WMo2Si6 (space group C222, orthorhombic), +2% uniaxial strain along [100] | DFT-HSE06 (remark: doubtful: the step to a band edge, which was taken from another method's bands, may not hold here) | calculated min. direct gap 0.950 eV
Sc2Ge2Te5 (space group P-3m1, trigonal), +1% biaxial strain in the (11-20) plane | DFT-HSE06 | calculated min. direct gap 1.123 eV